compound, system, theory, remark, (+2/0) charge transition level above the VBM of monoclinic HfO2 [eV], (0/-2) charge transition level above the VBM of monoclinic HfO2 [eV]
O vacancy with 2 Al in place of 2 Hf beside it near the interface of monoclinic HfO2(001) on amorphous SiO2, "0.7 Å from interface 1, on the monoclinic HfO2 side", TASK, one site in one model; the same calculation in HSE06 missed its lab check, 0.49, 5.23